DFT results

Si(100)-(2×1), with one OH and one H on each dimer, and every OH on the same side of the row, surface Si atom (bonded to H and 2 Si, and to O of the adsorbate; 1.5 Å below the adsorbate-free surface's top heavy atom) beside reacted SO2 (inserted into a surface Si-Si bond), coverage 0.85 per nm²
functional: r2SCAN+rVV10
remark: the surface is metastable, as it has a lower form; other products may be lower
bond length Si-H: 1.49 Å
shortest bond length Si-Si: 2.34 Å
longest bond length Si-Si: 2.35 Å
bond length Si-O (to the adsorbate): 1.69 Å